Simulation summary

| Formula | Case | Functional | Remark | Result |
|---|---|---|---|---|
| adsorbate-free Ru(0001) | Cl atom (bonded to 3 Ru of the surface) of the adsorbed product of the step TaCl5 → TaCl4* + Cl*, coverage = 0.99/nm2 | r²SCAN ΔSCF on r²SCAN+rVV10 geometries | not checked against measurements; the product may have lower forms | Cl 2p3/2 BE shift (adsorbate-free surface's work function added, ref. average of the inequivalent Ta-bonded Cl atoms in TaCl<sub>5</sub> gas) -2.08 eV; initial-state part of the Cl 2p3/2 shift (relative to Cl bonded to Ta in gaseous TaCl5, the mean over its unlike such atoms, after adding the adsorbate-free surface's work function) 0.64 eV; final-state (screening) part of the Cl 2p3/2 shift (relative to Cl bonded to Ta in gaseous TaCl5, the mean over its unlike such atoms, after adding the adsorbate-free surface's work function) -2.72 eV |
| dried a-SiO<sub>2</sub> with strained, exposed Si atoms and 1.4 free OH groups per nm² | Cl atom (bonded to Al; one of 3 alike) of intact adsorbed AlCl3, coverage = 0.69/nm2 | r²SCAN ΔSCF on r²SCAN+rVV10 geometries | not checked against measurements; one small patch, and a learned potential made the glass; the surface is metastable, as it has a lower form; at best metastable, as a reacted form is lower | Cl 2p3/2 core-electron binding energy shift (ΔCEBE) relative to Cl bound to Al in an isolated AlCl<sub>3</sub> molecule -1.89 eV; initial-state component of the Cl 2p3/2 binding energy shift with respect to Cl bound to Al in gaseous AlCl<sub>3</sub> -0.97 eV; final-state relaxation contribution to the Cl 2p3/2 chemical shift from chlorine bonded to aluminum in the free AlCl<sub>3</sub> molecule -0.92 eV |